Computed values

Compound & Symmetry & System & Functional & Reflectance difference between polarizations at 1240 nm [points] \\
\hline
KNb2S4 & Imm2 & wavelength: 1240, thickness: 10 & r2SCAN & 16 \\